Ga4Al3P3Sb4 (R3m), +6.75% shear strain between [0001] and [1-100] by PBEsol → lowest optical phonon frequency at Γ (imaginary shown as negative) 28.04 cm⁻¹